1. PdS4Se2Ta2 (#12), two-dimensional structure, 2 layers: LDA vacuum work function 5.71 eV